| Compound | Symmetry | Case | Theory | Remark | Substitution energy [eV] |
|---|---|---|---|---|---|
| AgCuHgGeS4 | I-4 | As substituting for S, 1 in 16 | vdW-DF2 | doubtful: it includes the strain energy of another functional's geometry | 1.13 |
| hexagonal V4ZnGeC2 | P-6m2, No. 187 | nitrogen at the carbon position (N_{C}), substituted fraction x = 1/8 | r2SCAN meta-GGA | - | -1.12 |
| ScZr3Zn8 | P3m1 | Ta substituting for Zr (next to 12 Zn and 4 Zr), 1 in 9 | r2SCAN meta-GGA | - | 0.72 |
| tetragonal MgAg2GeO4 | I-4, No. 82 | gold at the magnesium position (AuMg), substituted fraction x = 1/4 | HSE06 hybrid DFT | - | 7.40 |
| Pd2Sn | Pnma | Ga substituting for Sn, 1 in 8 | MS-B86bl | doubtful: it includes the strain energy of another functional's geometry | -0.24 |
| trigonal Ca2MgCu2 intermetallic | P-3m1, No. 164 | aluminum at the magnesium position (AlMg), substituted fraction x = 1/6 | GAM | doubtful: it relaxed to a cell whose proportions differ from the given one's by over 8% | 0.02 |
| triclinic In6PAs2Sb3 | P1, No. 1 | lead at the indium position (PbIn) (site 5 of 6), substituted fraction x = 1/12 | HSE06 hybrid DFT | doubtful | 1.14 |
| orthorhombic rubidium potassium gold arsenide (RbKAuAs) | Ama2, No. 40 | zinc at the gold position (ZnAu), substituted fraction x = 1/8 | MACE-MPA-0 (machine-learned potential) | doubtful: it relaxed to a cell whose proportions differ from the given one's by over 8% | 0.50 |
| rhombohedral In4Al3PAs6 | R3m, No. 160 | titanium at the indium position (TiIn) (site 1 of 4), substituted fraction x = 1/12 | rMS-RPBEl | doubtful: it includes the strain energy of another functional's geometry | 0.10 |
| monoclinic Tl5F3Br2 | C2/m, No. 12 | oxygen at the fluorine position (OF) (4-fold site), substituted fraction x = 1/9 | SevenNet-0 (machine-learned potential) | doubtful: it relaxed to a cell whose proportions differ from the given one's by over 8% | 2.36 |
| trigonal MgZn2SeTe2 | P3m1, No. 156 | iodine at the tellurium position (ITe) (next to 3 Mg and 1 Zn), substituted fraction x = 1/18 | r2SCAN meta-GGA | - | 0.73 |
| monoclinic hafnium zirconium nitride (Hf6ZrN7) | C2/m, No. 12 | sulfur at the nitrogen position (SN) (site 3 of 4), substituted fraction x = 1/21 | HSE06 hybrid DFT | - | 2.59 |